First-principles data

When PdGa [P213] is calculated with r2SCAN, the calculated bandgap energy is 0.00 eV.
We ran HSE06 on the (10-2) surface of Fe2B2O5 [P-1] (ending in O over O and Fe2B2O, from the bulk band edges) and found that its E<sub>vac</sub> − E<sub>VBM</sub> is 5.12 eV.